Computed values

r2SCAN meta-GGA predicts that AuIrSe4 (P2/m) has a volume of 22.1 Å³/atom.
r2SCAN meta-GGA predicts that Cu2SnS2 (Pm, No. 6) has a distance to the next valence band of 0.04 eV.